Within PBEsol, the (010) surface plane of BaSrMgAs2 in Cmc21, No. 36 (17.3 Å slab) is found to have an ionization energy of 2.84 eV.
Within r2SCAN, the (10-10) surface plane of LiRhSe2 in P-3m1, No. 164 (6.5 Å slab) is found to have an ionization energy of 5.58 eV.
Within HISS, the (110) surface of rutile MgF2 in P42/mnm (9.8 Å film) is found to have an ionization energy of 11.32 eV.
Within r²SCAN+D3(BJ), a free-standing 2D crystal of Ga2S3 in Cmc21, No. 36 (2-layer) is found to have an ionization energy of 6.90 eV.
Within HSE06, a free-standing 2D crystal of 2H-WTe2 in P63/mmc, No. 194 (3-layer) is found to have an ionization energy of 4.94 eV.
Within PBEsol, a (010) film of NaGaO2 (about 7 Å thick, with Ag for the outermost Na) is found to have an ionization energy of 5.99 eV.
Within N12, the (100) surface plane of BeHgZn3Te5 in Imm2, No. 44 (8.5 Å slab) is found to have an ionization energy of 4.74 eV.
A free-standing 2D crystal of InClBr2 in C2, No. 5 (1 monolayer) was studied in HSEsol, where its ionization energy equals 8.35 eV.